{"formula": "SiI4(s)", "case": "molecular crystal, space group Pa-3, 8 formula units per primitive cell", "xc": "rev-vdW-DF2", "d_avg(Si–I) [Å]": 2.464, "shortest intermolecular d(I···I) [Å]": 4.10}